Compound & Symmetry & Method & Remark & ΔH$_{mix}$ relative to Sn$_3$GeTe$_4$ (P4/mmm) and Sn$_3$GeSe$_4$ (P4/mmm) [meV atom⁻¹] \\
\hline
ordered Sn$_{0.75}$Ge$_{0.25}$Te$_{0.125}$Se$_{0.875}$ & I4/mmm & B3LYP & doubtful: it includes the strain energy of another functional's geometry & 2.719 \\
ordered Sn$_{0.75}$Ge$_{0.25}$Te$_{0.625}$Se$_{0.375}$ & Immm & SG4 & doubtful: the cell and its end members may not have kept one structure & 10.78 \\
ordered Sn$_{0.75}$Ge$_{0.25}$Te$_{0.375}$Se$_{0.625}$ & I4/mmm & HSE & doubtful: it includes the strain energy of another functional's geometry & 10.48 \\